Simulation summary

tetragonal LiReO<sub>4</sub> (P4<sub>2</sub>/nmc) by r²SCAN → net moment 0.00 μB/atom
tetragonal LaZr<sub>2</sub>Si (P4<sub>2</sub>/n) by r²SCAN → density 6.11 g/cm³, energy above competing phases 224 meV/atom, cohesive energy 5.39 eV/atom, states at Fermi level 0.83 per eV per atom
(110) orthorhombic Cs<sub>2</sub>HfO<sub>3</sub> surface (Cmcm) by r2SCAN+rVV10 → surface energy 0.46 J/m2
rhombohedral TlAsO<sub>3</sub> (R-3) by vdW-DF3-opt2 → calculated band gap 2.42 eV